Calculated properties

(0001)-oriented HfZr3 surface [P63/mmc], 10.2 Å film
functional: PET-MAD-S 1.6 (machine-learned potential)
specific surface energy: 1.86 J/m^2

(010)-oriented Sn2Si2Ge3C surface [Cm], 9.7 Å film
functional: PET-MAD-S 1.6 (machine-learned potential)
specific surface energy: 0.58 J/m^2

Si4C [R3m], (11-20) surface, 7.0 Å film
functional: LDA
remark: doubtful: it includes the strain energy of another functional's geometry
specific surface energy: 1.08 J/m^2

(11-20)-oriented Ga2AlN3 surface [P3m1], 4.7 Å film
functional: SevenNet-l3i5+D3(BJ) (machine-learned potential)
specific surface energy: 2.29 J/m^2

(110)-oriented AlSb surface, 11.0 Å film
functional: r2SCAN
specific surface energy: 0.66 J/m^2

(100)-oriented Ga2AlAs2Sb surface [I-4m2], 8.4 Å film
functional: PET-OMAD-S (machine-learned potential)
specific surface energy: 0.61 J/m^2

(10-10)-oriented RuIr surface [P-3m1], 4.7 Å film
functional: MACE-MPA-0 (machine-learned potential)
specific surface energy: 2.72 J/m^2

(11-20)-oriented CoSe surface [P63/mmc], 5.3 Å film
functional: PBEsol
specific surface energy: 0.69 J/m^2

(110)-oriented chalcopyrite AgInS2 surface [I-42d], 4.1 Å film
functional: PBEsol+D3
remark: doubtful: it includes the strain energy of another functional's geometry
specific surface energy: 0.59 J/m^2

Cd2SeTe [R3m], (11-20) surface, 6.7 Å film
functional: PBE
remark: doubtful: it includes the strain energy of another functional's geometry
specific surface energy: 0.23 J/m^2

ZrTiO4 [P2/c], (001) surface, 5.2 Å film
functional: PET-MAD-S 1.6 (machine-learned potential)
specific surface energy: 1.21 J/m^2

(010)-oriented MgZn2O3 surface [Imm2], 19.6 Å film
functional: PBE
specific surface energy: 0.91 J/m^2